Simulation summary

At the GGA-PBEsol level, V2Fe (space group P-3m1) (at 2.5 GPa) (remark: without LO-TO splitting) shows a top optical phonon of 322 cm⁻¹. At the r²SCAN level, AsIn$_8$P$_7$ (space group R3m) (remark: without LO-TO splitting) shows a top optical phonon of 336 cm⁻¹.